NaZn<sub>3</sub>V<sub>4</sub>O<sub>12</sub> (R-3) by r²SCAN+U → elastic shear modulus 114 GPa, elastic modulus (E) 290 GPa